Computed values

According to GW (G₀W₀@HSE06), LiBa2CuAs2 (P-6m2) has a computed band gap E_g of 1.04 eV. At the LDA level, SnHg3Se4 (I-42m) (+2% uniaxial deformation along [100], cell otherwise fixed) (remark: doubtful: the gap is so narrow that the bands may be crossed or inverted) shows a computed band gap E_g of 0.13 eV. At the sX-LDA level, LiVRhTl (F-43m) (cell parameters taken from LiTaRhTl) shows a computed band gap E_g of 0.62 eV. At the vdW-DF-C09 level, YLuAl2O6 (P-3m1) (+2% uniaxial deformation along [1-100], cell otherwise fixed) shows a computed band gap E_g of 3.42 eV.